Calculated properties

When a (11-20) film of VTlF2 (about 10 Å thick (on the ordered crystal's own axes), with Al for the outermost Tl) is calculated with r2SCAN meta-GGA, the largest single-site spin moment (m_max) is 2.426 μ_B. When the (11-20) surface plane of hexagonal FrScSe2 (space group P6_3/mmc, no. 194) (8.0 Å thick film) is calculated with N12-SX, the theoretical min. direct gap is 2.779 eV.